Computed values

At the LAK on r2SCAN geometries level, a Ga atom (bonded to 4 O; 3.86 Å from the defect) at interstitial H (charge -1; as a hydroxyl; nearest metals Ga at 2.2 Å, Ga at 2.3 Å, In at 2.7 Å, Ga at 3.3 Å and Ga at 3.6 Å) in a-InGaO (In:Ga = 1:5) (remark: such values missed their lab check; a learned potential made the glass; the structure isn't a minimum in HSE06; it may ionize in a larger cell; metals trap two of the electrons, and in HSE06 such forms are almost never as stable as charge +1) shows a gallium-71 quadrupolar coupling C_Q of 14.3 MHz.